According to r2SCAN+rVV10, a surface Si atom (bonded to 3 O, and to O of the adsorbate; 1.1 Å below the adsorbate-free surface's top heavy atom) beside reacted CF3COOH (split into C2F3O2 (on Si) and H (on O)) on dried amorphous SiO2, with strained, exposed Si and 1.4 free OH per nm² (coverage 0.69 per nm²) (remark: one small patch, and a learned potential made the glass; the surface is metastable, as it has a lower form; other products may be lower) has a shortest bond length Si-O of 1.62 Å, a longest bond length Si-O of 1.65 Å and a bond length Si-O (to the adsorbate) of 1.67 Å.